First-principles data

crystal	system	theory	remark	²⁹Si Fermi contact term [MHz]	anisotropic ²⁹Si hyperfine constant b (A∥ = a + 2b) [MHz]
4H-silicon carbide	nearest-neighbor $\mathrm{Si_{C}}$–$\mathrm{O_{i}}$ pair, 4H polytype, charge -1, spin 1/2, on the hexagonal site of C, about Cs symmetry, nucleus: Si with 3 C at 1.86 to 1.89 Å and 1 Si at 2.22 Å, 2.22 Å from the atom with the most spin	HSE	this charge is never the stable one; the isotropic part lacks core polarization	-180	-28.7
silicon	nearest-neighbor $\mathrm{Au_{Si}}$–$\mathrm{Cr_{i}}$ pair, charge +1, spin 1, about C3v symmetry, nucleus: Si with 4 Si at 2.36 Å, 6.1 Å from the atom with the most spin, mean of 6 alike	DD-PBE0 on HSE06 geometries	may be spin-contaminated; the isotropic part lacks core polarization	6.47	1.47